DFT results

r2SCAN meta-GGA predicts that a nanosheet of ZrTiSn2S8 has an electron affinity χ of 6.31 eV.